Computed values

Within PBE, tetragonal BaCaHf2O6 (space group P4/mmm, #123) is found to have a formation enthalpy of -3.3 eV per atom.

Li2NbSe2 (space group P-4m2) (P-4m2 order with 33% unlike pairs) was studied in rev-vdW-DF2, where its density of states within about 0.4 eV of the Fermi energy equals 0.800 states/eV per atom and its ΔE relative to the P-4m2 ordered structure (67% unlike pairs) equals 17.61 meV per atom.

Within r2SCAN, hexagonal Ru6GaSn (space group P-6m2, #187) is found to have a total magnetic moment per atom of 0.5 μB/atom.

Within PBE, Cd2SeTe (space group P3m1) (+2.25% biaxial strain in the (0001) plane) is found to have an a of 4.619 Å, a c lattice constant of 7.269 Å, a mass density of 5.333 g/cm³, a nearest-neighbor distance averaged over all atoms of 2.745 Å, a shortest Cd–neighbor distance in the first coordination shell of 2.686 Å and a first-shell Cd bond distance (max.) of 2.865 Å.

Within HSE06@PBE, monoclinic ordered Ge0.5Si2.5N4 (space group Pm, #6) (+1% uniaxial deformation along [100]) is found to have a calculated band gap of 5.4 eV.

PtNiSi2 (space group Pmn21) was studied in PBE, where its density of states within about 0.2 eV of the Fermi energy equals 0.270 states/eV per atom.

orthorhombic Cr2CoB2 (space group Pnma, #62) was studied in PBE, where its formation enthalpy equals -0.1 eV per atom.

A 2D sheet of GeSSe (in-plane εxx = εyy = -0.8%) was studied in HSE06 (remark: doubtful: the step to a band edge, which was taken from another method's bands, may not hold here), where its calculated band gap equals 0.6 eV.